First-principles data

[r²SCAN] AgCu3Sr2Ge4 [P-4m2]: ε_2 at 3 eV excluding the intraband (Drude) term = 6.8, ε_2 at 5 eV excluding the intraband (Drude) term = 7.0